Calculated properties

## Pd<sub>5</sub>Sn, slab model of the (110) surface, ~9 Å thick ({111} of the parent cubic lattice)
HSE results
E<sub>vac</sub> − E<sub>F</sub>: 4.93 eV

## MgZrRh in Pnma
PET-MAD-S 1.6 (machine-learned potential) results
modulus of rigidity (Hill average): 45.99 GPa
E<sub>VRH</sub>: 122.4 GPa
Hill-averaged Poisson ratio: 0.331
polycrystalline longitudinal sound velocity: 5.199 km s⁻¹
v<sub>t</sub> (polycrystal): 2.616 km s⁻¹
Debye characteristic temperature from elastic data: 333.3 K